Relaxed structures from a DFT study of an O vacancy near the interface of Al2O3 on In-terminated InP(001)

They can include metastable forms and reference structures, such as a clean host or a free molecule. Learned potentials proposed many of the starting structures, and made any amorphous part.

A reaction's end (Al58H3In56O97P48, charge +1), relaxed in r2SCAN:
262
Lattice="11.8136 0 0 0 11.8136 0 0.3338 0.4991 31.6408" pbc="T T T"
In 6.483 5.681 0.018
In 0.493 0.112 0.078
O 7.929 10.867 0.088
In 9.01 3.031 0.165
In 2.774 3.291 0.212
In 11.509 6.298 0.18
In 6.084 0.036 0.403
In 8.936 9.235 0.91
In 2.946 9.089 1.03
P 4.525 4.744 1.529
P 7.414 1.772 1.695
P 10.298 4.641 1.693
P 7.326 7.485 1.748
P 1.547 1.709 1.804
P 1.363 7.403 1.843
P 10.652 10.781 1.865
P 4.573 10.649 2.028
In 5.898 3.275 3.13
In 8.971 0.312 3.196
In 11.837 3.194 3.175
In 3.078 6.065 3.202
In 8.854 6.095 3.242
In 0.054 9.108 3.31
In 2.983 0.337 3.368
In 5.989 8.989 3.352
P 4.543 1.787 4.725
P 10.376 1.781 4.733
P 1.555 4.622 4.666
P 7.382 4.645 4.719
P 10.365 7.583 4.698
P 7.513 10.571 4.662
P 4.428 7.586 4.759
P 1.561 10.565 4.772
In 6.01 0.233 6.134
In 0.084 6.127 6.134
In 11.851 0.256 6.172
In 3.01 3.196 6.198
In 8.888 3.213 6.204
In 5.949 6.134 6.209
In 3.013 9.105 6.247
In 8.935 9.094 6.18
P 10.403 4.686 7.639
P 4.524 10.602 7.646
P 1.531 1.716 7.658
P 7.438 1.704 7.663
P 4.469 4.67 7.681
P 1.516 7.607 7.659
P 7.434 7.639 7.652
P 10.394 10.577 7.655
In 3.028 0.25 9.114
In 8.917 0.231 9.129
In 5.959 3.189 9.122
In 11.859 3.196 9.118
In 2.998 6.152 9.134
In 8.935 6.17 9.104
In 5.967 9.118 9.131
In 11.855 9.089 9.12
P 4.489 1.726 10.611
P 10.39 1.714 10.598
P 1.499 4.698 10.603
P 7.448 4.691 10.563
P 4.489 7.625 10.594
P 10.39 7.625 10.622
P 1.531 10.577 10.563
P 7.444 10.576 10.62
In 11.863 0.209 12.049
In 2.992 3.225 12.032
In 8.911 3.22 12.033
In 2.977 9.089 12.026
In 5.997 0.276 12.08
In 6.002 6.172 12.053
In 11.854 6.152 12.114
In 8.9 9.084 12.091
P 1.497 1.754 13.48
P 7.47 1.782 13.549
P 4.495 4.698 13.494
P 4.479 10.552 13.457
P 10.375 10.564 13.547
P 10.357 4.665 13.581
P 7.465 7.593 13.607
P 1.503 7.673 13.584
In 3.03 0.269 14.844
In 3.068 6.199 14.939
In 8.965 0.302 15.011
In 11.789 3.12 15.006
In 5.906 3.205 14.994
In 6.004 9.194 14.967
In 8.897 6.082 15.126
In 11.744 9.054 15.078
P 1.546 4.683 16.349
P 1.407 10.753 16.344
P 4.637 1.498 16.39
P 7.365 10.775 16.398
P 4.553 7.645 16.463
P 10.474 1.643 16.625
P 7.396 4.572 16.627
P 10.428 7.466 16.703
In 2.87 2.862 17.376
In 2.808 9.072 17.512
In 8.787 9.151 17.629
In 6.3 6.461 17.909
In 9.014 3.114 18.11
In 0.372 5.999 18.139
In 0.353 0.371 18.215
O 1.391 7.773 18.402
In 6.226 12.093 18.55
O 7.247 8.112 18.608
H 5.24 2.946 18.68
O 1.537 2.047 18.781
H 9.88 4.359 18.996
O 8.04 1.597 19.147
O 4.467 3.292 19.16
O 2.32 10.053 19.364
O 8.406 10.251 19.484
O 3.383 6.02 19.689
Al 1.005 8.689 19.838
O 0.672 4.71 19.869
Al 4.625 4.919 20.023
O 6.111 5.829 19.978
Al 6.935 9.202 19.979
O 11.133 9.305 19.953
O 5.207 9.557 20.13
O 11.482 11.761 20.118
Al 1.098 3 20.194
Al 9.954 10.714 20.34
Al 3.583 9.863 20.589
O 11.959 7.229 20.817
Al 8.007 1.484 20.916
O 6.256 2.351 21.049
Al 4.405 2.461 20.96
O 11.412 2.511 20.976
O 2.575 2.965 21.214
Al 3.114 6.8 21.196
O 2.451 8.424 21.153
O 9.525 0.507 21.368
Al 0.433 5.622 21.36
O 7.196 8.175 21.435
O 4.623 4.131 21.6
Al 6.2 6.702 21.579
Al 10.845 8.466 21.593
O 8.577 3.11 21.726
Al 11.344 0.817 21.792
O 9.489 9.728 21.773
O 7.276 11.98 22.031
O 4.295 1.094 22.117
Al 10.303 3.316 22.131
O 2.075 5.683 22.139
Al 6.873 3.671 22.182
O 4.543 6.896 22.201
O 3.091 10.584 22.162
O 10.899 4.984 22.336
O 1.219 0.925 22.513
Al 2.963 4.139 22.635
O 6.906 5.419 22.586
O 9.8 7.444 22.645
O 0.28 9.169 22.678
Al 5.94 0.989 22.787
Al 8.385 8.61 22.754
Al 2.056 9.244 22.807
Al 2.843 0.374 22.901
Al 8.934 11.467 22.99
O 10.817 11.525 23.299
O 10.963 2.323 23.43
O 6.444 2.611 23.533
Al 10.187 6.055 23.653
O 1.534 3.741 23.763
Al 0.99 2.037 23.947
O 4.082 4.722 23.915
O 2.799 8.05 23.878
O 8.428 10.006 23.948
O 8.753 1.107 24.108
Al 3.766 6.535 24.066
O 7.559 7.691 24.066
Al 11.703 10.259 24.08
Al 7.169 6.009 24.297
O 2.824 1.255 24.445
O 8.892 5.172 24.436
O 1.68 10.257 24.395
O 6.083 12.182 24.523
O 11.656 6.366 24.61
Al 7.257 1.687 24.796
Al 1.096 5.095 24.919
O 5.277 6.806 24.916
Al 10.24 1.572 25.058
O 12.042 1.358 25.382
Al 4.994 4.505 25.417
O 6.736 4.704 25.407
O 2.546 5.921 25.434
Al 2.319 8.911 25.376
Al 8.104 8.931 25.357
O 10.902 9.518 25.45
O 6.286 9.511 25.612
O 9.374 7.546 25.803
Al 8.473 4.079 25.894
Al 11.286 7.735 25.944
Al 3.655 1.353 26.035
O 10.157 3.26 25.956
Al 6.018 11.193 26.023
O 4.589 2.905 26.122
Al 5.352 8.12 26.13
O 7.756 2.456 26.236
O 3.667 8.668 26.45
O 9.675 12.229 26.443
O 0.982 4.223 26.465
O 1.159 8.251 26.485
O 4.504 11.752 26.688
Al 10.193 10.486 26.933
Al 0.705 0.915 26.987
O 4.464 5.262 27.031
O 8.519 9.685 26.953
Al 2.576 5.019 27.178
O 11.038 6.453 27.219
O 2.349 1.387 27.264
Al 11.348 3.532 27.25
Al 9.274 6.584 27.279
O 6.527 7.392 27.282
O 12.013 11.118 27.254
O 8.604 4.981 27.444
O 6.881 12.041 27.357
Al 8.381 1.231 27.566
Al 2.544 8 27.843
Al 4.788 3.572 27.905
O 11.488 1.928 28.026
O 1.88 6.337 28.16
Al 5.527 6.26 28.313
Al 7.607 8.799 28.303
O 3.042 3.713 28.365
O 10.764 9.372 28.431
Al 5.354 12.079 28.519
O 4.854 1.988 28.601
Al 12.031 6.059 28.59
O 4.114 7.454 28.607
O 6.024 9.631 28.623
O 8.548 2.604 28.749
O 6.131 4.554 28.662
O 8.802 7.42 28.697
O 11.62 4.357 28.832
Al 0.367 10.309 28.794
Al 3.032 1.842 28.919
Al 7.863 4.183 28.922
O 1.952 9.453 28.905
O 9.203 12.041 28.976
O 3.65 11.867 29.297
Al 10.627 1.171 29.416
Al 5.139 8.5 29.605
Al 9.979 8.355 29.703
O 11.419 7.054 29.822
O 8.428 9.492 29.798
O 6.124 7.055 29.942
O 11.756 11.658 29.908
Al 2.991 10.451 29.993
Al 8.04 11.173 29.991
O 6.437 11.976 29.991
O 1.711 2.084 30.119
Al 0.555 3.436 30.183
O 8.125 4.786 30.61
O 10.895 2.428 30.727
O 4.145 9.331 30.738
H 4.279 2.964 30.85
O 1.281 4.696 31.174
O 10.396 8.456 31.438
O 2.108 10.825 31.452

A reaction's end (Al58H3In56O97P48, charge +1), relaxed in HSE06:
262
Lattice="11.8136 0 0 0 11.8136 0 0.3338 0.4991 31.6408" pbc="T T T"
In 6.448 5.676 0.029
In 0.481 0.114 0.073
O 7.899 10.844 0.074
In 9 3.047 0.17
In 2.751 3.296 0.22
In 11.478 6.333 0.187
In 6.086 0.032 0.406
In 8.92 9.238 0.902
In 2.935 9.108 1.01
P 4.522 4.723 1.557
P 7.425 1.762 1.704
P 10.306 4.647 1.699
P 1.544 1.699 1.808
P 1.367 7.417 1.846
P 7.332 7.475 1.763
P 10.641 10.771 1.871
P 4.575 10.642 2.032
In 5.915 3.263 3.144
In 8.98 0.311 3.211
In 0.035 3.196 3.178
In 3.081 6.072 3.205
In 8.864 6.093 3.253
In 0.057 9.111 3.319
In 2.993 0.335 3.368
In 5.996 8.988 3.355
P 4.554 1.779 4.736
P 10.393 1.781 4.741
P 1.567 4.625 4.674
P 7.399 4.64 4.731
P 10.378 7.582 4.712
P 7.52 10.569 4.676
P 4.442 7.583 4.767
P 1.573 10.566 4.779
In 6.026 0.235 6.149
In 0.101 6.13 6.145
In 11.872 0.259 6.179
In 3.03 3.2 6.201
In 8.911 3.214 6.212
In 5.968 6.134 6.212
In 3.029 9.105 6.248
In 8.951 9.097 6.188
P 1.558 1.716 7.666
P 7.466 1.705 7.678
P 4.497 4.667 7.691
P 10.427 4.684 7.653
P 1.54 7.607 7.672
P 7.457 7.635 7.662
P 4.542 10.597 7.657
P 10.418 10.577 7.664
In 3.054 0.25 9.123
In 8.954 0.238 9.139
In 5.994 3.195 9.135
In 11.895 3.201 9.124
In 3.03 6.151 9.141
In 8.963 6.172 9.113
In 5.995 9.118 9.135
In 11.883 9.094 9.129
P 4.523 1.726 10.617
P 10.441 1.712 10.613
P 1.537 4.696 10.615
P 7.49 4.693 10.586
P 4.523 7.624 10.603
P 10.422 7.626 10.634
P 1.566 10.573 10.581
P 7.477 10.579 10.621
In 3.033 3.222 12.042
In 8.976 3.228 12.044
In 3.011 9.078 12.038
In 11.922 0.221 12.07
In 6.035 0.278 12.078
In 6.044 6.184 12.062
In 11.894 6.156 12.119
In 8.936 9.097 12.092
P 1.568 1.748 13.52
P 7.521 1.783 13.54
P 4.537 4.705 13.494
P 4.521 10.549 13.46
P 10.428 4.661 13.602
P 7.507 7.612 13.622
P 1.542 7.662 13.604
P 10.423 10.566 13.552
In 3.084 0.238 14.88
In 9.043 0.333 14.99
In 11.876 3.135 15.048
In 5.998 3.256 14.97
In 3.099 6.177 14.961
In 5.999 9.169 14.978
In 8.965 6.101 15.118
In 11.794 9.064 15.091
P 4.719 1.548 16.339
P 1.693 4.596 16.405
P 7.484 10.72 16.372
P 1.442 10.766 16.372
P 4.565 7.643 16.485
P 10.502 1.668 16.634
P 7.452 4.616 16.602
P 10.499 7.453 16.704
In 2.821 9.07 17.545
In 3.08 2.876 17.616
In 8.846 9.08 17.697
In 6.296 6.434 17.936
In 6.401 0.48 18.091
In 8.998 3.124 18.091
In 0.515 5.966 18.13
In 0.372 0.404 18.231
O 1.398 7.784 18.412
O 7.247 8.097 18.604
O 1.562 2.034 18.829
O 7.959 1.564 19.071
H 9.792 4.271 19.12
O 4.349 3.266 19.232
O 2.331 10.039 19.38
H 5.293 11.974 19.383
O 8.391 10.236 19.47
O 3.366 6.017 19.709
O 0.657 4.7 19.871
Al 1.003 8.679 19.862
Al 4.573 4.843 19.991
O 6.054 5.806 19.96
Al 6.919 9.184 19.98
O 11.124 9.29 19.95
O 5.198 9.542 20.122
O 11.455 11.75 20.098
Al 1.1 2.994 20.232
Al 9.94 10.699 20.34
Al 3.586 9.846 20.611
O 11.957 7.222 20.825
Al 7.951 1.458 20.884
Al 4.38 2.468 20.886
O 6.235 2.262 21.036
O 11.387 2.501 20.961
Al 3.11 6.787 21.212
O 2.448 8.416 21.166
O 9.488 0.496 21.323
O 2.542 2.989 21.291
Al 0.428 5.613 21.365
O 7.176 8.145 21.422
O 4.692 4.101 21.621
Al 6.167 6.674 21.562
Al 10.83 8.452 21.591
O 8.525 3.095 21.664
Al 11.31 0.812 21.778
O 9.463 9.697 21.752
O 7.257 11.948 22.018
O 4.263 1.088 22.059
Al 10.251 3.304 22.098
Al 6.765 3.662 22.121
O 2.065 5.68 22.154
O 4.532 6.9 22.218
O 3.071 10.586 22.166
O 10.879 4.968 22.318
O 1.184 0.92 22.502
O 6.909 5.408 22.559
O 9.785 7.428 22.641
Al 5.916 1.004 22.725
Al 2.955 4.132 22.664
Al 8.362 8.585 22.744
O 0.262 9.167 22.666
Al 2.036 9.251 22.812
Al 2.824 0.399 22.87
Al 8.896 11.459 22.97
O 10.784 11.507 23.253
O 10.922 2.323 23.409
O 6.422 2.609 23.497
Al 10.187 6.038 23.638
O 1.506 3.748 23.785
Al 0.955 2.044 23.925
O 4.062 4.743 23.918
O 2.772 8.055 23.882
O 8.406 9.985 23.926
O 8.738 1.092 24.09
Al 3.736 6.547 24.065
O 7.527 7.675 24.062
Al 11.674 10.258 24.06
Al 7.211 5.975 24.257
O 2.805 1.275 24.418
O 8.896 5.159 24.427
O 1.644 10.25 24.391
O 6.062 12.19 24.491
O 11.636 6.364 24.61
Al 7.237 1.69 24.749
Al 1.077 5.098 24.929
O 5.218 6.794 24.959
Al 10.206 1.585 25.053
Al 8.075 8.929 25.347
O 12.008 1.362 25.359
Al 4.976 4.593 25.431
O 6.729 4.724 25.398
O 2.524 5.92 25.445
Al 2.288 8.914 25.375
O 10.882 9.525 25.439
O 6.259 9.521 25.616
O 9.349 7.549 25.799
Al 8.453 4.079 25.897
Al 11.259 7.741 25.94
Al 3.637 1.401 26.01
O 10.138 3.266 25.961
Al 5.993 11.217 26.001
O 4.554 2.966 26.118
Al 5.321 8.13 26.142
O 7.743 2.45 26.192
O 9.654 0.424 26.439
O 0.951 4.247 26.479
O 1.132 8.256 26.484
O 3.635 8.693 26.451
O 4.493 11.805 26.666
O 8.504 9.69 26.936
Al 10.175 10.494 26.918
Al 0.679 0.932 26.966
O 4.437 5.296 27.062
O 2.324 1.407 27.238
Al 2.548 5.038 27.182
O 11.011 6.471 27.224
O 11.986 11.14 27.249
Al 11.324 3.546 27.256
Al 9.248 6.595 27.276
O 6.499 7.415 27.302
O 8.581 4.992 27.442
O 6.858 12.05 27.351
Al 8.357 1.244 27.548
Al 2.521 8.02 27.841
Al 4.755 3.6 27.899
O 11.472 1.941 28.02
O 1.858 6.357 28.168
Al 5.499 6.281 28.327
Al 7.594 8.813 28.291
O 3.01 3.727 28.359
O 10.751 9.386 28.421
Al 5.338 12.119 28.506
O 4.824 2.018 28.598
Al 12.009 6.072 28.589
O 4.092 7.487 28.607
O 6.028 9.644 28.648
O 8.503 2.621 28.717
O 6.105 4.575 28.664
O 8.783 7.43 28.695
O 11.602 4.37 28.838
Al 0.346 10.33 28.783
Al 3.004 1.859 28.895
Al 7.831 4.194 28.921
O 1.929 9.478 28.899
O 9.178 12.069 28.977
O 3.635 11.883 29.27
Al 10.614 1.18 29.408
Al 5.125 8.516 29.606
Al 9.963 8.371 29.689
O 11.403 7.06 29.831
O 8.426 9.508 29.776
O 11.735 11.668 29.911
O 6.075 7.056 29.97
Al 2.978 10.474 29.975
Al 8.011 11.183 29.969
O 6.417 12.008 29.993
O 1.69 2.083 30.108
Al 0.542 3.439 30.179
O 8.09 4.777 30.624
O 10.867 2.443 30.718
O 4.125 9.352 30.729
H 4.255 3.014 30.835
O 1.268 4.678 31.188
O 10.374 8.469 31.427
O 2.11 10.852 31.443

A reaction's end (Al58H3In56O97P48, charge +1), relaxed in HSE06:
262
Lattice="11.8136 0 0 0 11.8136 0 0.3338 0.4991 31.6408" pbc="T T T"
In 6.437 5.708 0.028
In 0.48 0.12 0.095
O 7.904 10.861 0.092
In 8.989 3.069 0.177
In 2.758 3.308 0.227
In 11.459 6.369 0.203
In 6.084 0.043 0.425
In 8.919 9.259 0.94
In 2.935 9.113 1.019
P 4.53 4.731 1.552
P 7.43 1.772 1.707
P 10.311 4.655 1.695
P 1.556 1.705 1.81
P 1.371 7.421 1.848
P 7.336 7.481 1.767
P 10.653 10.78 1.887
P 4.578 10.64 2.035
In 5.922 3.271 3.145
In 8.988 0.322 3.219
In 0.043 3.2 3.174
In 3.088 6.072 3.205
In 8.87 6.093 3.254
In 0.07 9.113 3.328
In 3.002 0.337 3.372
In 6.001 8.987 3.361
P 4.573 1.773 4.727
P 10.413 1.78 4.737
P 1.583 4.616 4.664
P 7.416 4.633 4.726
P 10.395 7.573 4.702
P 7.537 10.561 4.664
P 4.456 7.574 4.764
P 1.594 10.559 4.777
In 6.046 0.224 6.139
In 0.12 6.119 6.136
In 0.079 0.252 6.175
In 3.048 3.19 6.192
In 8.929 3.207 6.21
In 5.99 6.126 6.21
In 3.05 9.097 6.248
In 8.97 9.087 6.178
P 10.458 4.668 7.639
P 7.491 7.618 7.649
P 4.576 10.58 7.645
P 10.444 10.558 7.645
P 1.587 1.7 7.652
P 7.491 1.684 7.659
P 4.524 4.647 7.671
P 1.567 7.586 7.654
In 3.091 0.237 9.109
In 8.98 0.215 9.122
In 0.112 3.182 9.114
In 6.018 3.169 9.116
In 3.06 6.13 9.122
In 9 6.153 9.105
In 0.096 9.071 9.109
In 6.032 9.098 9.124
P 7.527 4.655 10.55
P 1.605 10.544 10.539
P 4.558 1.706 10.605
P 10.471 1.684 10.583
P 1.583 4.666 10.594
P 4.571 7.584 10.572
P 10.471 7.594 10.62
P 7.516 10.555 10.607
In 0.154 0.194 12.026
In 3.073 3.204 12.042
In 9.001 3.19 12.018
In 6.078 6.125 12.036
In 3.061 9.052 11.986
In 6.076 0.257 12.067
In 0.141 6.124 12.107
In 8.976 9.061 12.071
P 4.542 10.525 13.41
P 1.6 1.712 13.485
P 7.554 1.763 13.531
P 4.599 4.654 13.505
P 10.489 10.529 13.5
P 10.476 4.612 13.554
P 1.656 7.609 13.569
P 7.546 7.551 13.568
In 3.152 0.244 14.855
In 9.076 0.272 14.939
In 6.039 9.132 14.888
In 11.909 3.089 15.015
In 6.005 3.166 15.027
In 3.209 6.151 14.988
In 11.899 9.026 14.996
In 9.006 6.036 15.061
P 1.512 10.724 16.322
P 7.443 10.711 16.254
P 4.769 1.424 16.401
P 1.749 4.548 16.366
P 4.681 7.646 16.534
P 10.528 1.623 16.596
P 7.497 4.598 16.592
P 10.612 7.394 16.566
In 8.946 9.098 17.326
In 3.119 2.812 17.573
In 2.862 9.039 17.55
In 6.483 6.481 17.975
In 9.011 3.064 18.071
In 0.551 5.902 18.072
In 0.441 0.389 18.155
O 1.415 7.731 18.387
In 6.36 11.983 18.427
O 7.771 7.93 18.695
O 1.588 2.018 18.825
O 7.991 1.564 19.109
H 9.85 4.225 19.067
O 8.803 10.284 19.137
O 4.316 3.27 19.237
O 2.142 10.045 19.342
O 3.324 6.034 19.719
H 5.332 10.189 19.676
Al 0.978 8.618 19.816
O 0.652 4.668 19.853
O 6.022 5.825 19.942
Al 4.538 4.86 19.955
Al 7.986 8.969 20.083
O 11.237 9.355 20.081
O 4.851 9.453 20.098
O 11.539 11.845 20.074
Al 1.087 2.969 20.217
Al 10.108 10.769 20.244
Al 3.29 9.896 20.632
O 11.873 7.162 20.771
Al 7.948 1.477 20.879
Al 4.342 2.491 20.889
O 11.37 2.52 20.995
O 6.198 2.261 21.067
Al 3.061 6.799 21.218
O 2.324 8.411 21.189
O 9.491 0.423 21.308
O 2.515 2.983 21.311
Al 0.389 5.571 21.34
O 7.145 8.107 21.409
O 9.224 9.43 21.393
Al 6.096 6.681 21.534
O 4.663 4.13 21.607
Al 10.813 8.378 21.576
O 8.501 3.09 21.697
Al 11.31 0.826 21.77
O 4.229 1.078 22.058
Al 10.226 3.311 22.123
Al 6.727 3.685 22.129
O 7.266 12.003 22.062
O 2.015 5.684 22.151
O 4.478 6.926 22.224
O 2.897 10.61 22.19
O 10.849 4.97 22.34
O 1.14 0.951 22.54
O 6.858 5.436 22.563
Al 5.889 1.048 22.722
Al 2.918 4.149 22.664
O 9.757 7.421 22.681
O 11.958 9.089 22.75
Al 8.308 8.519 22.765
Al 2.779 0.434 22.888
Al 1.918 9.236 22.854
Al 8.849 11.558 23.005
O 10.734 11.447 23.186
O 10.879 2.329 23.443
O 6.381 2.646 23.518
Al 10.161 6.029 23.674
O 1.475 3.764 23.802
O 8.469 9.969 23.831
O 4.03 4.757 23.919
O 2.727 8.066 23.893
Al 0.912 2.069 23.952
O 8.713 1.132 24.137
Al 3.71 6.564 24.073
O 7.496 7.693 24.101
Al 11.595 10.243 24.095
Al 7.135 5.996 24.273
O 2.774 1.285 24.441
O 8.843 5.177 24.444
O 1.559 10.237 24.419
O 6.043 0.401 24.497
O 11.607 6.365 24.643
Al 7.191 1.73 24.773
Al 1.057 5.113 24.947
O 5.207 6.826 24.939
Al 10.172 1.642 25.114
Al 8.092 8.959 25.343
O 11.971 1.373 25.382
Al 4.934 4.572 25.433
O 6.682 4.734 25.412
Al 2.255 8.922 25.393
O 2.505 5.937 25.456
O 10.826 9.545 25.491
O 6.265 9.552 25.59
O 9.331 7.562 25.812
Al 8.414 4.111 25.916
Al 3.61 1.398 26.029
O 10.114 3.31 25.992
Al 11.232 7.751 25.97
Al 5.973 11.239 26.008
O 4.532 2.958 26.126
Al 5.315 8.163 26.125
O 7.721 2.479 26.212
O 3.62 8.704 26.448
O 9.627 0.454 26.465
O 0.936 4.257 26.496
O 1.105 8.265 26.506
O 4.466 11.8 26.67
O 8.48 9.721 26.936
Al 0.657 0.948 26.988
Al 10.149 10.525 26.963
O 4.415 5.299 27.056
Al 2.53 5.049 27.201
O 10.983 6.479 27.249
O 2.303 1.414 27.256
Al 11.308 3.572 27.285
Al 9.22 6.612 27.293
O 6.476 7.437 27.291
O 11.961 11.158 27.275
O 6.836 12.073 27.356
O 8.54 5.017 27.46
Al 8.329 1.268 27.575
Al 4.737 3.606 27.912
Al 2.504 8.029 27.853
O 11.448 1.961 28.035
O 1.837 6.369 28.181
Al 5.48 6.298 28.32
Al 7.563 8.84 28.29
O 2.995 3.735 28.371
O 10.724 9.41 28.444
Al 5.325 12.115 28.525
O 4.811 2.019 28.598
Al 11.989 6.09 28.614
O 4.072 7.494 28.609
O 5.985 9.668 28.619
O 8.462 2.64 28.738
O 6.075 4.593 28.675
O 8.755 7.459 28.701
Al 0.329 10.341 28.805
Al 2.991 1.865 28.913
Al 7.8 4.215 28.941
O 11.59 4.387 28.862
O 1.913 9.488 28.907
O 9.17 12.089 28.991
O 3.622 11.89 29.283
Al 10.611 1.191 29.431
Al 5.107 8.533 29.597
Al 9.931 8.393 29.705
O 11.379 7.084 29.845
O 8.387 9.53 29.774
O 11.724 11.678 29.931
O 6.072 7.083 29.956
Al 2.964 10.481 29.986
Al 8.009 11.205 29.994
O 6.41 12.014 30.006
O 1.67 2.083 30.112
Al 0.536 3.45 30.201
O 8.075 4.803 30.631
O 10.855 2.459 30.729
O 4.115 9.36 30.73
H 4.238 3.007 30.827
O 1.276 4.685 31.196
O 10.354 8.5 31.435
O 2.098 10.851 31.453
